First-principles data

compound  symmetry  case  method  remark  result
chalcopyrite ZnSnSb2  -  biaxially strained by +1.5% in the (110) plane  DFT (PBEsol)  -  volume 31.7 Å³ per atom
CsCdGaCl6  P312  cell parameters taken from CsPbGaCl6  HSE06+BSE  -  lowest direct exciton binding energy 1.419 eV; lowest bright exciton energy 3.531 eV; BSE refractive index at 589 nm 1.848
MgCdSi2P4  I-4  biaxially strained by -2.4% in the (001) plane  PET-MAD-S 1.6 (machine-learned potential)  -  lowest Γ-point phonon frequency excluding acoustic modes (imaginary reported as negative) 87.92 cm^-1
Ti2NSb  R3m  -  r²SCAN+SOC  -  volume 14.5 Å³ per atom
Zn4RhCu  I4/mmm  -  DFT (PBEsol)  -  bulk modulus B0 111 GPa
Ga3AlP2Bi2  R3m  -  DFT (PBEsol)  -  bulk modulus B0 55 GPa
VPd  P4/mmm  -  DFT (PBEsol)  -  ρ 9.588 g/cm3; nearest-neighbor distance averaged over all atoms 2.653 Å; lattice parameter a 2.653 Å; cell length c 3.871 Å; mean distance between the palladium site and the 12 closest atoms 2.682 Å
Na2ScMnSe4  P2/m  -  r2SCAN meta-GGA  -  theoretical Eg 0.00 eV
L12 Pt3Ni  Pm-3m  +2.25% shear strain between [110] and [001]  r²SCAN+rVV10  doubtful: the run may have ended in a false, metastable or unconverged electronic or spin state  density of states within about 0.2 eV of the Fermi energy 1.337 states/eV per atom; mean magnitude of the group velocity on the Fermi surface 3.185 10⁵ m/s; spin polarization P close to the Fermi level -47.03 %; maximum atom-resolved spin moment 0.998 μ_B; τ 2.725 GPa
Cs3KAu2AsP  Pm  biaxially strained by -1% in the (001) plane  r2SCAN meta-GGA  -  lowest Γ-point phonon frequency excluding acoustic modes (imaginary reported as negative) 35.45 cm^-1
GeSi5C2  Amm2  pressurized to 4.5 GPa  HSE06 hybrid DFT  -  density of states within about 0.2 eV of the Fermi energy 0.048 states/eV per atom
Cd2OS  Pnma  -  r2SCAN meta-GGA  -  lattice parameter a 5.912 Å; length of lattice vector b 3.707 Å; cell length c 13.82 Å; ρ 5.985 g/cm3; nearest-neighbor distance averaged over all atoms 2.270 Å